DFT results

[PBEsol on HSE06 geometries] baddeleyite (zirconium dioxide), C_O, charge -1, spin 1/2, on the O site with 4 Zr at a mean 2.21 Å, about C1 symmetry, nucleus: Zr with 6 O at 2.07 to 2.32 Å and 1 C at 2.19 Å, 2.19 Å from the atom with the most spin (remark: this charge is never the stable one; the isotropic part is numerically unsure by about 3 MHz; the isotropic part lacks core polarization): isotropic component of the ⁹¹Zr hyperfine tensor = -30.7 MHz